A (010) slab of MgSiP2 (magnesium silicon diphosphide) (Pna21) (12.1 Å slab) was studied in HSE, where its CBM depth below vacuum equals 3.71 eV.

Within LDA+U, the (100) surface of Bi2NbVO8 (I-4m2) (7.4 Å film) is found to have a CBM depth below vacuum of 4.39 eV.

A sheet of BiSbSTe2 was studied in GGA-PBE, where its CBM depth below vacuum equals 4.44 eV.

A sheet of Sb4P3I3 was studied in GGA-PBE (remark: doubtful), where its CBM depth below vacuum equals 4.59 eV.

A free-standing 2D crystal of SnPtS4 (P2/m) (3-layer-thick film) was studied in HSE06@PBE, where its CBM depth below vacuum equals 4.68 eV.

Within LDA, a (010)-oriented Sc2AlIn3N6 surface (C2/m) (9.5 Å slab) is found to have a CBM depth below vacuum of 3.67 eV.

Within WC, a (111)-oriented cuprite-type argentous oxide surface (8.2 Å slab) is found to have a CBM depth below vacuum of 4.52 eV.

a (110)-oriented rock-salt lead monotelluride surface (Fm-3m) (11.5 Å slab) was studied in GGA-PBE, where its CBM depth below vacuum equals 4.20 eV. In the lab, PbTe (Fm-3m) shows an electron affinity of 4.6 eV.

The (10-10) surface of 4H-SiC (P63mc) (8.1 Å film, hydrogen-capped) was studied in WC, where its CBM depth below vacuum equals 2.32 eV.

a (010)-oriented ScInAlN3 surface (Imm2) (6.7 Å slab) was studied in WC, where its CBM depth below vacuum equals 2.94 eV.

Within GGA-PBE, a (001)-oriented cubic scandium(III) nitride surface (6.8 Å slab) is found to have a CBM depth below vacuum of 3.33 eV.

a (11-20)-oriented layered alpha-lithium metaaluminate surface (7.0 Å slab) was studied in PBE0@PBE, where its CBM depth below vacuum equals 1.68 eV.

Within GGA-PBEsol, a (110)-oriented chalcopyrite silver indium ditelluride surface (9.1 Å slab) is found to have a CBM depth below vacuum of 4.09 eV.

Within GGA-PBE, a (110)-oriented YScInN3 surface (I4mm) (4.7 Å slab) is found to have a CBM depth below vacuum of 3.07 eV.

a (11-20)-oriented ilmenite potassium metaantimonate surface (5.5 Å slab) was studied in GGA-PBE, where its CBM depth below vacuum equals 3.66 eV.

Within PBE+D3(BJ), a free-standing 2D crystal of In3Se2S (Cm) (2-layer-thick film) is found to have a CBM depth below vacuum of 4.62 eV.